Simulation summary

compound; space group; system; theory; remark; result; measured
MgPt2Ni; P4/mmm; neutral Ni_Mg, 32-atom cell; r2SCAN; -; "mean outward shift of the defect site's first shell of neighbours -0.045 Å; largest shift of a host atom 0.050 Å"; -
TiMnO4; P21/c; S_O (next to 1 Mn and 2 Ti), 1 in 24; HSE06; -; "lattice constant a 5.405 Å; lattice constant b 4.545 Å; lattice constant c 5.389 Å; mean distance from the doped site to its 3 nearest neighbours 2.208 Å; change in volume per atom 3.573 %"; -
MgCu3Zn2; -; (10-10) film, about 11 Å thick, with Pt for the outermost Cu; vdW-DF2; -; density of states within about 0.2 eV of the Fermi level 0.310 states/eV per atom; -
ScInAl6N8; C2/m; neutral In-on-Al antisite (site 2 of 3), 32-atom cell; r2SCAN; -; "mean outward shift of the defect site's first shell of neighbours 0.109 Å; largest shift of a host atom 0.112 Å"; -
MgCdZr6; Cmmm; -; SevenNet-0 (machine-learned potential); -; formation energy 0.00 eV per atom; -
NaLi4NBr2; R-3m; neutral Na vacancy, 32-atom cell; r2SCAN; -; "mean outward shift of the defect site's first shell of neighbours 0.067 Å; largest shift of a host atom 0.195 Å"; -
hexagonal GST-147; P-3m1; Mn_Ge, 1 in 4; HSE06; -; "calculated widest gap near the Fermi level 0.592 eV; calculated gap between filled and empty levels 0.592 eV; net spin moment of the cell 5 μB; largest spin moment on one atom 4.456 μB"; GeSb4Te7 (amorphous): optical gap = 0.5 eV (film, optical transmission)
B-V2O5; C2/c; Re substituting for V, 1 in 8; r2SCAN; -; "net spin moment of the cell 2 μB; largest spin moment on one atom 0.607 μB"; -
Cs2BaI4; C2/m; -; TASK; -; electron effective mass 0.74 electron masses; -
TaNbAgS4; -; neutral V_Ta in a sheet, 28-atom cell; HSE12s+SOC; doubtful; work function 6.14 eV; -
AuAg2In4; P-1; -; HSE06; -; density of states within about 0.4 eV of the Fermi level 0.338 states/eV per atom; -
V5Ga3; I-4m2; neutral Vac_V (next to 6 Ga and 6 V), 32-atom cell; WC; -; density of states within about 0.4 eV of the Fermi level 0.803 states/eV per atom; -